rev-vdW-DF2 gives CHCCCHCCO/Ir(100) (remark: this method missed its lab check) a formation energy referenced to gas-phase CH₄, H₂O and H₂ of 6.28 eV.

r2SCAN molecular dynamics gives one impact of a neutral 50 eV Ar atom on aminated monoclinic HfO2(001), with 3.8 bridging NH2 and 3.8 bridging OH per nm², after adding 3.8 HF per nm² (normal-incidence trajectory, lateral offset 0.12 Å from F (0.3 Å above top) and 1.94 Å from Hf (0.8 Å below top), T = 0 K) (remark: the total energy wasn't well conserved; one trajectory, not a mean) a final kinetic energy Ek of the atoms left behind after a 343 fs simulation of 12.41 eV, a ΔE_pot(t_end = 343 fs) of 16.38 eV and a dissipated energy E_diss from damping that mimics the surrounding solid (end of run, 343 fs) of 18.22 eV.

DFT-LDA gives wurtzite AlN:Mg (18.8% of cation sites) with compensating N vacancies (6.25% of N sites) (zero external stress, single Al₃₉Mg₉N₄₅ SQS cell, concerted ferroelectric switching via layered hexagonal geometry) (remark: the same calculation in r2SCAN+rVV10 missed its lab check; real films switch at far lower fields) an intrinsic Ec from the steepest slope of the path (forward) of 14.9 MV/cm and a backward intrinsic coercive field (maximum-slope estimate from the switching path) of 14.7 MV/cm.

rev-vdW-DF2//r2SCAN+rVV10 predicts that the reaction O-Co(acac)2* + H2O → O-Co(OH)(acac)* + Hacac (co-reactant's ligand exchange; following O-H* + Co(acac)3 → O-Co(acac)2* + Hacac; the grafted Co is bonded to one O and one OH of the surface) on α-cristobalite SiO₂(101) surface with a single-silanol density of 4.9 nm⁻² (1.63 nm² simulation cell) (remark: r2SCAN+rVV10 missed its lab check on barriers; a lower path may exist; a spin crossing wasn't calculated; a structure isn't fully relaxed; its electronic state is in doubt) has an overall activation energy, largest rise from any state to a later one, with desorption included of 2.58 eV.

PBEsol on r2SCAN geometries predicts that Mn impurity in Mo₃Si (Pm3̄n, No. 223) (element-rich limits at μi = μi(pure element) or where a vacancy formation energy reaches zero, other compounds neglected) (remark: the same calculation in r2SCAN missed its lab check; this route is in doubt) has an activation energy for Mo-vacancy-mediated diffusion at equilibrium under Mo-rich conditions, referenced to the most stable site of 4.86 eV and an equilibrium activation energy Q for diffusion via Mo vacancies in the Si-rich limit, measured from its lowest-energy site of 4.17 eV.

r2SCAN+rVV10 gives the ligand transfer F* + Al(NMe2)3 → NMe2* + AlF(NMe2)2, which hands NMe2 to a top Li atom (originally bonded to 5 F) on LiF(100) surface (in-plane supercell area: 1.18 nm2) (remark: this method missed its lab check on barriers; a higher saddle may lie on the way; a lower path may exist; a surface atom is also pulled from its site; the saddle may be that of another motion) an activation energy Ea, referenced to the adsorbed state of 2.54 eV, a transition-state energy vs. reactants at infinite separation of 1.09 eV and a reverse reaction barrier with the products still adsorbed of 0.39 eV.

HISS gives a Si dangling bond (backed by three Si) with added NH2 near the interface of HfO2 on Si(001) (0.7 Å into the Si from interface 2, the lower (001) face of Si against HfO2) (remark: one site in one model; the site was built around H, so may be tight; a lower structure may be missing; the passivant also bonds to other atoms; its depth differs with its charge; not checked against measurements) an energy of the passivation reaction with N₂ and H₂ molecules as atom reservoirs, Fermi level at the mid-gap of Si, exothermic < 0 of -3.17 eV and an energy of the passivation reaction consuming NH₃ and liberating 1/2 H₂, for a Fermi level in the middle of the Si gap (negative values exothermic) of -1.95 eV.

HSE06 hybrid DFT predicts that V_As near the Al₀.₂₅Ga₀.₇₅As/GaAs(001) interface, with the Al₀.₂₅Ga₀.₇₅As pseudomorphic (at a depth of 2.1 Å in the Al₀.₂₅Ga₀.₇₅As from interface 1, with 1 Al + 3 Ga as nearest neighbors) (remark: one site in one model; not converged with the cell's size; this method missed its lab check) has a -1/-3 trap level above the Al₀.₂₅Ga₀.₇₅As valence band edge of 1.25 eV and an energy from the -1/-3 defect transition level up to the Al₀.₂₅Ga₀.₇₅As CBM of 0.32 eV.